Relaxed structures from a DFT study of an ordered monolayer of the amine C4H11N (R-NH2 → RNH2*, R = butyl) on bare Cu(110)

They can include metastable forms, forms that only their symmetry keeps from distorting, and reference structures, such as a clean host or a free molecule. Many lattices were held, and may come from another functional. Learned potentials proposed many of the starting structures, and made any amorphous part.

A slab (4 C, 12 Cu, 11 H and 1 N atoms), relaxed in rev-vdW-DF2 with the first 4 atoms held:
28
Lattice="-2.5175 3.5603 0 -2.5175 -3.5603 0 0 0 30" pbc="T T F"
Cu -1.259 -1.78 1
Cu -1.259 1.78 1
Cu -2.518 0 2.259
Cu 0 0 2.259
Cu -3.774 1.778 3.574
Cu -1.261 1.778 3.575
Cu 0 0 4.822
Cu -2.518 -0.014 4.884
Cu -3.782 1.766 6.175
Cu -1.252 1.767 6.177
Cu -2.516 3.52 7.314
Cu -2.519 0.081 7.496
H -2.973 -1.73 9.15
N -2.462 -0.86 9.381
H -1.47 -1.122 9.467
H -4.065 -0.089 10.463
C -2.975 -0.218 10.6
H -2.548 0.802 10.651
H -3.076 -2 11.823
C -2.676 -0.97 11.896
H -1.579 -1.076 12.005
H -4.347 -0.206 13.034
C -3.248 -0.281 13.136
H -2.879 0.76 13.175
H -3.286 -2.027 14.449
C -2.902 -0.993 14.443
H -1.811 -1.045 14.592
H -3.334 -0.472 15.312

A slab (4 C, 12 Cu, 11 H and 1 N atoms), relaxed in rev-vdW-DF2 with the first 4 atoms held:
28
Lattice="-2.5175 3.5603 0 -2.5175 -3.5603 0 0 0 30" pbc="T T F"
Cu -1.259 -1.78 1
Cu -1.259 1.78 1
Cu -2.518 0 2.259
Cu 0 0 2.259
Cu -3.776 -1.776 3.578
Cu -1.262 -1.778 3.578
Cu -0.004 0.003 4.82
Cu -2.518 0.013 4.892
Cu -1.257 -1.769 6.183
Cu -1.27 1.793 6.183
Cu -2.523 -3.529 7.307
Cu -2.528 -0.078 7.516
H -2.324 1.783 9.065
N -2.421 0.829 9.458
H -1.933 -2.574 9.776
H -1.531 0.59 9.906
C -3.559 0.737 10.385
H -3.664 -0.32 10.688
H -0.824 -0.879 11.302
C -3.504 1.636 11.622
H -1.982 -1.941 12.105
H -1.448 1.313 12.207
C -2.454 1.255 12.662
H -2.594 0.198 12.949
H -2.36 3.198 13.659
C -2.499 2.134 13.912
H -3.472 2.042 14.424
H -1.715 1.853 14.633

A slab (4 C, 12 Cu, 11 H and 1 N atoms), relaxed in rev-vdW-DF2 with the first 4 atoms held:
28
Lattice="-2.5175 3.5603 0 -2.5175 -3.5603 0 0 0 30" pbc="T T F"
Cu -1.259 -1.78 1
Cu -1.259 1.78 1
Cu -2.518 0 2.259
Cu 0 0 2.259
Cu -3.774 -1.78 3.576
Cu -3.778 1.775 3.574
Cu -2.512 -0.001 4.817
Cu -2.52 3.546 4.892
Cu -3.77 1.77 6.172
Cu -1.262 1.767 6.181
Cu -2.521 -0.031 7.299
Cu -2.494 -3.475 7.526
H -3.06 1.787 8.901
N -2.807 2.662 9.4
H -1.154 -0.564 9.843
H -3.311 -1.196 9.884
C -1.766 2.395 10.414
H -1.912 1.396 10.871
H -4.098 0.881 11.084
C -4.281 -0.119 11.519
H -0.255 -0.073 11.973
H -2.247 -0.41 12.185
C -3.264 -0.424 12.617
H -3.419 -1.457 12.977
H -3.207 1.585 13.482
C -3.34 0.538 13.802
H -4.32 0.468 14.303
H -2.567 0.314 14.554

A slab (12 Cu atoms), relaxed in rev-vdW-DF2 with the first 4 atoms held:
12
Lattice="-2.5175 3.5603 0 -2.5175 -3.5603 0 0 0 30" pbc="T T F"
Cu -1.259 -1.78 1
Cu -1.259 1.78 1
Cu -2.518 0 2.259
Cu 0 0 2.259
Cu -3.774 -1.78 3.581
Cu -3.775 1.78 3.581
Cu -5.033 -0.001 4.851
Cu -2.515 0.001 4.85
Cu -3.772 -1.78 6.199
Cu -3.775 1.78 6.199
Cu -5.032 -0.002 7.388
Cu -2.514 0.003 7.389

A slab (8 C, 30 Cu, 22 H and 2 N atoms), relaxed in rev-vdW-DF2 with the first 10 atoms held:
62
Lattice="-7.5525 7.1206 0 -2.5175 -3.5603 0 0 0 30" pbc="T T F"
Cu -3.776 -1.78 1
Cu -1.259 -1.78 1
Cu -6.294 1.78 1
Cu -3.776 1.78 1
Cu -6.294 5.34 1
Cu -5.035 0 2.259
Cu -2.518 0 2.259
Cu 0 0 2.259
Cu -7.553 3.56 2.259
Cu -5.035 3.56 2.259
Cu -3.777 -1.779 3.562
Cu -6.297 1.786 3.569
Cu -3.775 1.773 3.569
Cu -8.811 5.339 3.56
Cu -6.294 5.339 3.565
Cu -5.034 0 4.822
Cu 0 0 4.81
Cu -5.041 3.558 4.814
Cu -2.515 -0.003 4.869
Cu -7.557 3.562 4.88
Cu -3.785 -1.767 6.157
Cu -1.258 -1.777 6.161
Cu -6.306 1.795 6.157
Cu -3.771 1.76 6.152
Cu -6.288 5.325 6.163
Cu -5.073 0.021 7.345
Cu -4.999 3.525 7.319
Cu -10.064 3.562 7.27
Cu -2.533 -0.044 7.443
Cu -7.547 3.629 7.481
H -7.502 1.787 9.021
H -2.577 1.68 9.202
N -2.496 0.67 9.414
N -7.587 2.751 9.391
H -2.947 -2.827 9.613
H -8.516 2.816 9.822
H -5.569 3.049 9.813
H -3.358 0.395 9.902
C -1.293 0.375 10.213
H -1.196 -0.725 10.273
C -6.522 3.005 10.379
H -6.683 4.009 10.811
H -6.293 0.96 10.984
H -3.877 -1.466 11.525
C -6.42 1.946 11.473
C -1.256 0.994 11.609
H -4.321 2.282 11.842
H -9.17 4.581 11.775
H -7.369 1.895 12.041
H -2.129 0.647 12.197
C -2.483 -2.904 12.361
C -5.255 2.2 12.43
H -7.408 6.676 12.414
H -5.391 3.182 12.918
H -4.941 0.127 13.036
C -5.095 1.118 13.496
H -2.54 -1.22 13.748
C -2.436 -2.317 13.771
H -5.991 1.048 14.135
H -4.233 1.324 14.152
H -9.04 4.567 14.279
H -3.256 -2.714 14.392

A slab (8 C, 30 Cu, 22 H and 2 N atoms), relaxed in rev-vdW-DF2 with the first 10 atoms held:
62
Lattice="2.5175 7.1206 0 -5.035 3.5603 0 0 0 30" pbc="T T F"
Cu -1.259 1.78 1
Cu -3.776 5.34 1
Cu -1.259 5.34 1
Cu 1.259 5.34 1
Cu -1.259 8.901 1
Cu 0 0 2.259
Cu -2.518 3.56 2.259
Cu 0 3.56 2.259
Cu -2.517 7.121 2.259
Cu 0 7.121 2.259
Cu -1.262 1.78 3.569
Cu -3.773 5.339 3.571
Cu -1.259 5.341 3.568
Cu 1.256 5.341 3.575
Cu -1.254 8.897 3.571
Cu -0.005 3.559 4.826
Cu -2.512 7.118 4.833
Cu -2.513 10.676 4.815
Cu -2.514 3.557 4.889
Cu -0.001 7.118 4.887
Cu -1.269 1.778 6.179
Cu -3.757 5.339 6.162
Cu -1.256 5.348 6.192
Cu 1.249 5.344 6.166
Cu -1.253 8.885 6.194
Cu 0.002 0.008 7.278
Cu 0.023 3.522 7.332
Cu -2.545 7.154 7.373
Cu -2.502 3.56 7.457
Cu -0.014 7.166 7.504
H 1.014 5.555 9.055
N 0.26 6.195 9.361
N -2.695 3.555 9.547
H -0.569 5.598 9.478
H -4.309 4.871 9.595
H -3.257 2.712 9.716
H -2.756 5.638 9.794
H -1.765 3.391 9.955
C -3.34 4.755 10.117
H 1.214 7.779 10.348
C 0.606 6.896 10.616
H -1.326 7.859 10.7
H 1.231 6.255 11.269
C -0.636 7.325 11.386
H -0.166 2.567 11.587
C -3.539 4.751 11.629
H -1.179 6.421 11.722
H -3.636 6.906 11.813
H -4.14 3.87 11.922
C 0.801 2.466 12.115
H -2.562 4.641 12.143
H -2.357 2.017 12.246
C -0.302 8.198 12.596
H -2.329 8.962 12.877
H 0.467 7.69 13.207
C -1.514 8.512 13.47
C 0.566 2.479 13.623
H -0.067 1.633 13.934
H -1.914 7.598 13.936
H 0.071 3.407 13.951
H -3.518 5.957 14.174
H -1.259 9.216 14.277

A slab (8 C, 30 Cu, 22 H and 2 N atoms), relaxed in rev-vdW-DF2 with the first 10 atoms held:
62
Lattice="2.5175 7.1206 0 -5.035 3.5603 0 0 0 30" pbc="T T F"
Cu -1.259 1.78 1
Cu -3.776 5.34 1
Cu -1.259 5.34 1
Cu 1.259 5.34 1
Cu -1.259 8.901 1
Cu 0 0 2.259
Cu -2.518 3.56 2.259
Cu 0 3.56 2.259
Cu -2.517 7.121 2.259
Cu 0 7.121 2.259
Cu -1.261 1.784 3.573
Cu -3.774 5.336 3.574
Cu -1.262 5.336 3.574
Cu 1.259 5.34 3.582
Cu -1.256 8.905 3.576
Cu 0 -0.001 4.837
Cu 0 3.56 4.835
Cu -2.515 7.121 4.841
Cu -0.004 7.121 4.835
Cu -2.516 3.559 4.903
Cu -1.265 1.788 6.18
Cu -3.763 5.325 6.184
Cu -1.257 5.335 6.193
Cu 1.254 5.339 6.195
Cu -1.265 8.914 6.191
Cu 0.039 3.532 7.336
Cu 2.473 7.126 7.347
Cu -2.505 7.13 7.388
Cu -0.017 7.137 7.365
Cu -2.505 3.562 7.497
N -2.534 3.531 9.542
H -0.646 5.9 9.466
H 0.675 4.98 9.643
H -4.518 4.241 9.693
H -2.701 2.549 9.796
H -1.599 3.812 9.898
H -3.255 5.453 9.923
C -3.536 4.415 10.18
N -0.141 5.328 10.166
H 0.955 7.023 10.923
C 0.303 6.192 11.273
H -1.52 7.349 11.329
C -3.652 4.239 11.69
H -0.43 1.843 11.893
H -4.122 3.263 11.915
H 0.914 5.578 11.959
C -0.886 6.77 12.033
H -2.638 4.203 12.131
H -3.983 6.335 12.093
C 0.58 1.806 12.343
H -1.511 5.937 12.396
H 0.077 8.533 12.842
C -0.482 7.655 13.211
H -2.409 8.661 13.427
C 0.473 1.655 13.859
H 0.219 7.098 13.858
C -1.675 8.12 14.047
H -0.013 0.705 14.132
H -0.11 2.473 14.312
H -3.562 5.219 14.323
H -2.196 7.263 14.502
H -1.363 8.795 14.859

A slab (4 C, 18 Cu, 11 H and 1 N atoms), relaxed in rev-vdW-DF2 with the first 6 atoms held:
34
Lattice="-5.035 3.5603 0 -2.5175 -3.5603 0 0 0 30" pbc="T T F"
Cu -3.776 -1.78 1
Cu -1.259 -1.78 1
Cu -3.776 1.78 1
Cu -5.035 0 2.259
Cu -2.518 0 2.259
Cu 0 0 2.259
Cu -3.774 -1.782 3.574
Cu -1.26 -1.779 3.564
Cu -3.776 1.785 3.569
Cu -5.04 0.006 4.821
Cu -2.512 0.003 4.82
Cu -2.517 -3.56 4.878
Cu -3.769 -1.792 6.154
Cu -6.293 1.778 6.174
Cu -3.779 1.804 6.167
Cu -4.997 -0.004 7.333
Cu -2.543 0.02 7.321
Cu -5.029 3.511 7.478
H -2.982 -1.879 9.102
N -2.658 -2.815 9.4
H -5.67 1.216 9.6
H -0.919 0.326 9.925
H -3.535 2.319 10.082
C -6.488 0.858 10.254
C -6.111 -0.476 10.881
H -3.978 -0.201 10.886
H -1.605 -1.947 11.053
C -4.778 -0.4 11.626
H -4.394 2.766 11.578
H -1.932 1.004 11.79
H -4.785 0.47 12.307
C -4.449 -1.657 12.429
H -3.458 -1.581 12.906
H -2.674 1.735 13.226

A slab (4 C, 18 Cu, 11 H and 1 N atoms), relaxed in rev-vdW-DF2 with the first 6 atoms held:
34
Lattice="-5.035 3.5603 0 -2.5175 -3.5603 0 0 0 30" pbc="T T F"
Cu -3.776 -1.78 1
Cu -1.259 -1.78 1
Cu -3.776 1.78 1
Cu -5.035 0 2.259
Cu -2.518 0 2.259
Cu 0 0 2.259
Cu -3.778 -1.775 3.57
Cu -6.291 1.779 3.571
Cu -3.777 1.781 3.567
Cu -7.548 0.003 4.817
Cu -2.524 0.005 4.825
Cu -5.036 0.002 4.878
Cu -3.783 -1.755 6.167
Cu -6.289 1.772 6.153
Cu -3.78 1.775 6.178
Cu -2.548 -3.534 7.31
Cu -2.487 0.002 7.346
Cu -5.039 -0.068 7.483
H -5.47 1.73 9.018
N -5.112 0.824 9.366
H -4.149 0.992 9.679
H -6.905 -0.022 10.006
H -1.68 -0.539 10.294
C -5.954 0.308 10.464
H -3.067 -1.542 10.694
H -5.456 -0.59 10.87
C -2.145 -1.105 11.125
C -6.259 1.317 11.574
H -3.122 0.689 11.915
H -5.315 1.731 11.979
C -2.494 -0.147 12.264
H -6.737 0.774 12.412
H -1.585 0.288 12.711
H -3.045 -0.663 13.068

A slab (4 C, 18 Cu, 11 H and 1 N atoms), relaxed in rev-vdW-DF2 with the first 6 atoms held:
34
Lattice="-5.035 3.5603 0 -2.5175 -3.5603 0 0 0 30" pbc="T T F"
Cu -3.776 -1.78 1
Cu -1.259 -1.78 1
Cu -3.776 1.78 1
Cu -5.035 0 2.259
Cu -2.518 0 2.259
Cu 0 0 2.259
Cu -3.775 -1.783 3.571
Cu -1.258 -1.78 3.561
Cu -3.777 1.782 3.571
Cu -5.041 0.002 4.826
Cu -2.514 -0.002 4.82
Cu -7.55 0.001 4.871
Cu -3.781 -1.795 6.157
Cu -6.289 1.782 6.167
Cu -3.779 1.792 6.167
Cu -2.554 -0.002 7.322
Cu -7.534 -0.006 7.43
Cu -5.006 -0.007 7.351
N -2.731 -3.307 9.474
H -1.212 0.499 9.518
H -5.04 1.742 9.729
H -2.212 -2.468 9.759
H -5.334 -0.671 10.044
C -4.935 2.656 10.345
C -6.034 -0.832 10.892
H -3.094 0.618 10.927
H -5.652 2.594 11.187
H -5.942 0.045 11.562
C -3.13 1.458 11.649
H -3.493 -1.732 11.723
C -4.322 -1.991 12.402
H -3.93 1.203 12.368
H -1.548 0.622 12.903
H -4.37 -1.207 13.175
